First-principles data

Calculations on In2SbP (P-4m2) with PET-MAD-S 1.6+D3(BJ) (machine-learned potential) yield a K_0 of 54 GPa.

With SevenNet-l3i5 (machine-learned potential), we obtain for Au2Pd2In (C2/m) a K_0 of 126 GPa.

With PET-OMat-S (machine-learned potential), we obtain for BaCaFe (P2_1/m) a K_0 of 13 GPa.

With DFT (LDA), we obtain for ScInN2 (P4/nmm) a K_0 of 210 GPa.

Calculations on Ca3Si5 (P-62m) with PET-OMAD-S (machine-learned potential) yield a K_0 of 51 GPa.

Calculations on SrSnSb2O8 (C2/m) with DFT-PBEsol yield a K_0 of 40 GPa.

Calculations on LiBaScAs2 (I-4m2) with DFT-PBEsol yield a K_0 of 45 GPa.

With hybrid DFT (HSE06), we obtain for Ta6NiPt (Pm-3) a K_0 of 230 GPa.

With DFT-PBEsol, we obtain for NbPtTl (F-43m) a K_0 of 163 GPa.

Calculations on Cs2MoF5 (P4/mmm) with DFT-PBEsol (remark: not the ground state) yield a K_0 of 23 GPa.

With PET-MAD-S 1.6 (machine-learned potential), we obtain for TaTi2AlB (P4/mmm) a K_0 of 161 GPa.

Calculations on Y6PO12 (R-3) with SevenNet-l3i5 (machine-learned potential) yield a K_0 of 138 GPa.

With DFT-PBEsol, we obtain for Ta2GeP (Pc) a K_0 of 194 GPa.

Calculations on Ta4Nb4Ni3Pd (I4mm) with DFT-PBEsol yield a K_0 of 208 GPa.

Calculations on Pb2SnF8 (C2/m) with SevenNet-0 (machine-learned potential) yield a K_0 of 39 GPa.

Calculations on Rb2AuCuSe2 (C2/m) with SevenNet-0 (machine-learned potential) yield a K_0 of 16 GPa.